Simulation summary

According to HSE06+SOC, MoTe2 (No. 187) has a undoped conductivity over relaxation time (c, 600 K) of 4.9e-05 ×10¹⁸ per Ω m s and a undoped conductivity over relaxation time (c, 900 K) of 0.0037 ×10¹⁸ per Ω m s.
At the r2SCAN with HSE06 band edges level, a cerium atom occupying a uranium lattice site (Ce_{U}) in UO3 (No. 221) (chemical potentials set by the host's decomposition products) (remark: The perfect crystal gains by a distortion that a defect or a carrier set off in another calculation, so it is probably unstable at 0 K, and these numbers are for the undistorted form) shows a formation energy with Fermi level in mid gap of 1.64 eV.
At the r2SCAN level, the 193Ir Mössbauer spectrum of BaIrZn2Al (P4/mmm) shows a quadrupole splitting (Ir) of 0.84 mm/s, a field gradient Vzz (Ir) of 5.45 ×10²¹ V/m² and a field gradient's asymmetry (Ir) of 0.00.
According to r2SCAN, CaPtAg (No. 63) has a field gradient Vzz (Pt) of -18.1 ×10²¹ V/m² and a field gradient's asymmetry (Pt) of 0.93.
According to r2SCAN+SOC, Mg2FeRh5Si2 (No. 127) has a magnetic anisotropy constant of -0.086 MJ/m³ and a magnetic anisotropy energy of -0.077 meV per magnetic atom.
At the r2SCAN+SOC level, NaCa3RuO6 (No. 167) shows an orbital moments (spins along c, Ru) of -0.013 μB and an orbital moments (spins along a, Ru) of -0.010 μB.
At the r2SCAN+SOC level, Y2Co3Si (R-3m) shows a magnetic anisotropy constant of -0.39 MJ/m³ and a magnetic anisotropy energy of -0.076 meV per magnetic atom.
According to r2SCAN+rVV10, Ba8BiP4 (No. 216) has an energy above hull of 135 meV/atom, a cohesive energy of 3.75 eV/atom, a density of 3.81 g/cm³ and a formation energy with spin-orbit coupling of -1.094 eV/atom.